Simulation summary

r2SCAN predicts that GeKO5Ta (#33) has an elastic shear modulus of 47 GPa and a Young's modulus of 115 GPa.
r2SCAN predicts that Mg2Cu3Si (P63/mmc) has an elastic shear modulus of 73 GPa and a Young's modulus of 178 GPa.
r2SCAN+rVV10 gives Hg4Li8PbSn3Te16 (#115) an elastic shear modulus of 11 GPa and a Young's modulus of 28 GPa.
r2SCAN gives Cu2Ni3Sc (#160) an elastic shear modulus of 76 GPa and a Young's modulus of 197 GPa.
PBEsol predicts that BaCuSi (#198) has an elastic shear modulus of 25 GPa and a Young's modulus of 65 GPa.
r2SCAN predicts that Ir2TiZn (#225) has an elastic shear modulus of 119 GPa and a Young's modulus of 308 GPa.
r2SCAN predicts that NiPr2Zn (#11) has an elastic shear modulus of 12 GPa and a Young's modulus of 33 GPa.
r2SCAN gives N3SiTi4 (#194) an elastic shear modulus of 149 GPa and a Young's modulus of 368 GPa.